{"compound": "GaF3(01-12) at its sixfold site", "system": "reaction Ga* + 3 F* + 3 HCOOH(g) → Ga vacancy + Ga(HCOO)3(g) + 3 HF(g) at a top Ga atom (originally bonded to 6 F), 2.01 nm² cell", "method": "r2SCAN+rVV10", "remark": "this method missed its lab check on which materials etch", "total reaction energy per atom removed [eV]": 3.94}
{"compound": "amorphous In-Ga-Zn oxide (In:Ga:Zn = 3:2:1)", "system": "O atom (bonded to 3 In and 1 Zn; 3.00 Å from the defect) at an O vacancy holding one H (charge -1; as H on metal; the missing O was bonded to 2 In, 1 Ga and 1 Zn; nearest metals Ga at 1.6 Å, In at 2.1 Å, In at 2.2 Å, Zn at 2.9 Å and Zn at 3.0 Å)", "method": "r²SCAN", "remark": "such values missed their lab check; a learned potential made the glass; it may ionize in a larger cell; metals trap two of the electrons, and in HSE06 such forms are almost never as stable as charge +1; the sign means little, as η is near 1", "electric quadrupole coupling constant C_Q of the O-17 nucleus [MHz]": 2.64, "quadrupolar asymmetry": 0.90}
{"compound": "bare Si0.5Ge0.5(100), with buckled dimers (p(2×2))", "system": "etch step XeF2(g) → F (on 1 Si) + XeF (on 1 Ge) (XeF2 breaking its Xe-F bond), 1.22 nm² cell", "method": "HSE06-D3(BJ)//r2SCAN+rVV10", "remark": "its k-points omit Γ, so the gap may be too wide; one random arrangement of the alloy", "theoretical Eg of the thin slab before reaction, surface states included [eV]": 0.92, "highest occupied level of the slab relative to the vacuum level before reaction [eV]": -5.43, "E_LUMO − E_vac of the slab before reaction [eV]": -4.51, "theoretical band gap of the thin slab with adsorbed products, including surface states [eV]": 1.06}
{"compound": "reaction cyclo[CCCH2CCHCHCHCH]* → CH2CCHCHCHCHCC* on Al/Cu-terminated θ-CuAl2(101)", "method": "optB88-vdW//rev-vdW-DF2", "remark": "the same calculation in rev-vdW-DF2 missed its lab check", "activation barrier relative to the adsorbed reactant [eV]": 1.08}
{"compound": "TaN", "space_group": "P-6m2", "system": "cleavage through a sheet of interstitial C in the (10-10) plane, WC-type structure, 2.95 C per nm² or 1 per 4 primitive cells of the plane, neutral cell, cut between atomic planes 1.70 Å apart, with N outermost on one side and Ta on the other", "method": "PBEsol on rescaled r2SCAN geometries", "remark": "not checked against measurements; may be of another magnetic state; the clean faces are a reconstruction, which may need heat to form", "segregation energy per C atom from the bulk to the relaxed fracture surface (negative for an embrittler) [eV]": -2.33, "relaxed (W_sep − W_sep,pure)/W_sep,pure [%]": -26.5, "relaxed cleavage energy (sum over both faces) [J m⁻²]": 3.09}
{"compound": "HfSiO4", "space_group": "I41/amd", "system": "Si on Hf's site next to Si on Hf's site, in its lowest form at each charge", "method": "DD-r2SCAN", "remark": "the supercell may bias an open shell's anisotropy; not checked against measurements", "dE_f/dε_∥ ((001) biaxial strain, tension positive, charge state +1, EF = E_VBM) [meV/%]": -102, "dE_f/dε for uniaxial stress ∥ [100] (ε > 0 in tension, q = +1, EF = E_VBM, min. over orientations) [meV/%]": -54, "maximum strain derivative of the defect formation energy over orientations, uniaxial tension along [100], charge state +1, Fermi level at the VBM [meV/%]": -43}
{"compound": "C2H5OH on the adsorbate-free GaP(110) surface", "system": "associative (non-dissociative) adsorption at 0.80 nm⁻²", "method": "r2SCAN+rVV10", "E_def(surface) [eV]": 0.16, "deformation energy of the adsorbate [eV]": 0.05, "ΔE_int of the deformed adsorbate and slab [eV]": -1.42, "nonlocal correlation contribution to the adsorption energy (dispersion) [eV]": -0.22}
{"compound": "Ni2Al3", "space_group": "No. 164", "system": "diffusion of interstitial helium, along the fastest diffusion direction, in the (001) plane", "method": "RPBE + harmonic transition-state theory on rescaled r2SCAN geometries and vibrations", "remark": "not checked against measurements", "log₁₀[D(100 °C)/(m² s⁻¹)]": -35.2, "log₁₀[D(400 °C)/(m² s⁻¹)]": -21.8, "log₁₀[D(800 °C)/(m² s⁻¹)]": -15.5, "effective activation energy of diffusivity, −kB d(ln D)/d(1/T), at 400 °C [eV]": 2.24, "log₁₀[D₀/(m² s⁻¹)] at 400 °C": -5.0}
{"compound": "gaseous CoCl(CO)3", "system": "name: tricarbonylchlorocobalt", "method": "CCSD(T)//ωB97X-D3(BJ)", "remark": "not checked against measurements; a ground state's spin is unsure", "vertical ionisation energy (VIE) [eV]": 8.94, "EA_v [eV]": 1.31}
{"compound": "the gas-phase protolysis SiI3CH3 + HI → SiI4 + CH4", "method": "transition-state theory with Eckart tunneling on ωB97M-V//ωB97X-D3(BJ)", "remark": "this method missed its lab check on rates", "log₁₀[k∞(100 °C)/(cm³ molec⁻¹ s⁻¹)]": -44.8, "log₁₀[k∞(200 °C)/(cm³ molec⁻¹ s⁻¹)]": -38.3, "log₁₀[k∞(300 °C)/(cm³ molec⁻¹ s⁻¹)]": -34.0, "log₁₀[k∞(400 °C)/(cm³ molec⁻¹ s⁻¹)]": -30.9}
{"compound": "adsorbed N2O on Me-amd-precovered (2.5 nm⁻²) Rh(111)", "system": "1.57 nm² cell, Me-amd: N,N'-dimethylacetamidinate", "method": "r2SCAN+rVV10//rev-vdW-DF2", "remark": "the same calculation in rev-vdW-DF2 missed its lab check on clean surfaces; the slab's lower magnetic state isn't used; the clean surface's cell may differ in width", "E_ads − E_ads(clean surface), positive if weaker [eV]": -0.30}
{"compound": "O interstitial in low-density amorphous InGaZnO4 (5.53 g/cm³)", "system": "charge -2, as an oxide ion, with O bonded to Ga at 1.87 Å, Zn at 1.87 Å, Ga at 1.88 Å", "method": "r²SCAN", "remark": "a learned potential made the glass", "ω_max of the defect (harmonic, host fixed) [cm-1]": 703, "q_Bader of that O [e]": -1.33}